| crystal | system | theory | remark | segregation energy from an interstitial site in bulk IrAl (negative if bound) (most stable site) [eV] |
|---|---|---|---|---|
| hydrogen interstitial at the Σ5 (310)[001] symmetric tilt GB in IrAl (CsCl structure type) | area per solute atom of 0.85 nm² | DFT-r2SCAN | not checked against measurements | -1.62 |